Task: estimate the BEEF-vdW result for the (100) facet of Fe7Ir [I4/mmm, tetragonal] (10.1 Å slab).
Answer: N(E) within ~0.2 eV of EF 0.840 states/eV per atom, spin polarization around the Fermi energy -26.60 % and largest local spin magnetic moment μ_spin 2.823 Bohr magnetons

Q: What does rVV10 give for a sheet of AgCuS6 [C2/m] (2 layers)?
A: The N(E) within ~0.2 eV of EF is 0.357 states/eV per atom.

Q: What does r2SCAN give for the (010) surface of La6NO5 [C2/m] (16.3 Å film)?
A: The N(E) within ~0.2 eV of EF is 0.569 states/eV per atom.

Q: What does vdW-DF3-opt1 give for a (001) film of Pt2Cu (about 11 Å thick)?
A: The N(E) within ~0.2 eV of EF is 1.429 states/eV per atom.

Q: What does BLYP give for the (111) facet of Ni2As [Fm-3m, cubic] (12.5 Å slab)?
A: The N(E) within ~0.2 eV of EF is 0.894 states/eV per atom.

Task: estimate the rev-vdW-DF2 result for a (11-20) film of Ca2N (about 7 Å thick, with Ba for the outermost Ca).
Answer: N(E) within ~0.2 eV of EF 0.436 states/eV per atom

Q: What does vdW-DF3-opt1 give for the (10-10) facet of Y3PtAu2In3 [P-62m, hexagonal] (19.9 Å slab) (remark: doubtful)?
A: The N(E) within ~0.2 eV of EF is 0.663 states/eV per atom.

Q: What does SG4 give for the (100) facet of LaRuIrB2 [I-4m2, tetragonal] (7.8 Å slab)?
A: The N(E) within ~0.2 eV of EF is 0.510 states/eV per atom.

Q: What does PBEsol give for the (100) surface of FePd6Zn5 [C2/m] (13.0 Å film)?
A: The N(E) within ~0.2 eV of EF is 0.439 states/eV per atom, the spin polarization around the Fermi energy is -37.71 % and the largest local spin magnetic moment μ_spin is 3.147 Bohr magnetons.

Q: What does MS-PBEl give for the (110) facet of HfTiFeIr [F-43m, cubic] (8.8 Å slab) (remark: doubtful)?
A: The N(E) within ~0.2 eV of EF is 0.517 states/eV per atom, the spin polarization around the Fermi energy is -9.71 % and the largest local spin magnetic moment μ_spin is 1.499 Bohr magnetons.

Q: What does HSEsol+SOC give for the (110) surface of MgZrCo2 [Fm-3m] (8.6 Å film)?
A: The N(E) within ~0.2 eV of EF is 0.385 states/eV per atom.

Task: estimate the LDA result for the (110) surface of Ti4NiZn [P4/mmm] (4.2 Å film).
Answer: N(E) within ~0.2 eV of EF 1.439 states/eV per atom